DFT results

formula, space group, system, theory, lowest Γ-point phonon frequency excluding acoustic modes (imaginary reported as negative) [cm^-1]
wurtzite aluminum arsenide, P6₃mc, -, MS2, 73.68
zircon-type lutetium orthovanadate, -, +3% [001] uniaxial strain, DFT (r2SCAN), 97.85